First-principles data

monoclinic BaC₆O₆Zr₉ (C2/m)
functional: r2SCAN
surface energy of the most stable facet and termination: 0.62 J/m²
WF of the most easily formed facet in its most stable termination: 1.50 eV